With PBE+D3(BJ), we obtain for Bi₂SbTe₃ (P3m1, trigonal) ((0001)-plane biaxial strain: +2%, cell clamped out of plane) an average nearest-neighbor distance of 3.101 Å, a distance from bismuth to the closest atom in its first coordination shell of 3.079 Å and a longest Bi–X distance (X = first-shell neighbor) of 3.542 Å.
With PBE, we obtain for a sheet of MoS2 (+1.2% biaxial strain in its plane) an average nearest-neighbor distance of 2.422 Å, a thickness d from the bottommost to the topmost atom of 3.102 Å, a distance from molybdenum to the closest atom in its first coordination shell of 2.422 Å and a longest Mo–X distance (X = first-shell neighbor) of 2.422 Å.
With PBEsol, we obtain for Ag₃Mo₂Ru₃ (Amm2, orthorhombic) (applied [001]–[010] shear of +1.8%) an average nearest-neighbor distance of 2.619 Å, a distance from ruthenium to the closest atom in its first coordination shell of 2.494 Å and a longest Ru–X distance (X = first-shell neighbor) of 3.153 Å.
With r2SCAN, we obtain for Ge₂HfO₆Zr (Amm2, orthorhombic) (at the lattice parameters of Ge₂ZrTiO₆) an average nearest-neighbor distance of 1.929 Å and an average of the 4 shortest interatomic distances from the Hf site of 1.980 Å.
With r2SCAN, we obtain for GaAlP2 (P3m1) (on the lattice of GaAlAs2) an average nearest-neighbor distance of 2.452 Å and an average of the 4 shortest interatomic distances from the P site of 2.456 Å.
Calculations on AlCo (R3̄m, rhombohedral) ((0001)-plane biaxial strain: +1%, cell clamped out of plane) with PBE yield an average nearest-neighbor distance of 2.478 Å, a distance from aluminum to the closest atom in its first coordination shell of 2.511 Å and a longest Al–X distance (X = first-shell neighbor) of 2.871 Å.
Calculations on W2MoSi6 (C2/m) (+1% biaxial strain in the (010) plane, other dimensions held) with r2SCAN yield an average nearest-neighbor distance of 2.605 Å, a distance from silicon to the closest atom in its first coordination shell of 2.595 Å and a longest Si–X distance (X = first-shell neighbor) of 2.652 Å.
With PBE, we obtain for Ga₂GeO₇Si (Cm, monoclinic) (at the lattice parameters of In₂GeSiO₇) an average nearest-neighbor distance of 1.776 Å and an average of the 6 shortest interatomic distances from the Ga site of 2.192 Å.
With r2SCAN, we obtain for Mo₈N₅ (P4̄m2, tetragonal) (at the lattice parameters of Ti₈N₅) an average nearest-neighbor distance of 2.108 Å and an avg. 1NN shell distance (Mo site) of 2.136 Å.
Calculations on ZrSiO4 (P-421m) (on the lattice of GeSiO4) with PBEsol yield an average nearest-neighbor distance of 1.746 Å and an average of the 6 shortest interatomic distances from the Zr site of 1.973 Å.
Calculations on O₆PbRu₂Sr (I4̄2m, tetragonal) ((110)-plane biaxial strain: +1%, cell clamped out of plane) with PBEsol yield an average nearest-neighbor distance of 2.101 Å, a distance from oxygen to the closest atom in its first coordination shell of 1.982 Å and a longest O–X distance (X = first-shell neighbor) of 2.004 Å.
Calculations on Sr4MgZr3O10 (I-4m2) (on the lattice of Sr4MgTi3O10) with PBEsol yield an average nearest-neighbor distance of 2.096 Å and an avg. 1NN shell distance (Zr site) of 2.028 Å.
With PBEsol, we obtain for TiTa2 (Fd-3m) (on the lattice of HfTa2) an average nearest-neighbor distance of 2.896 Å and an average of the 16 shortest interatomic distances from the Ti site of 3.247 Å.
Calculations on N₄Si₃ (Fd3̄m, cubic) (at the lattice parameters of Ge₃N₄) with PBEsol yield an average nearest-neighbor distance of 1.931 Å and an avg. 1NN shell distance (Si site) of 1.967 Å.
With r2SCAN, we obtain for NbO₄V (P2₁, monoclinic) (remark: doubtful) an average nearest-neighbor distance of 1.980 Å.
Calculations on Hf3Zr2C4N (Cm) (-3% biaxial strain in the (100) plane, other dimensions held) with PBEsol yield an average nearest-neighbor distance of 2.237 Å, a distance from zirconium to the closest atom in its first coordination shell of 2.245 Å and a longest Zr–X distance (X = first-shell neighbor) of 2.303 Å.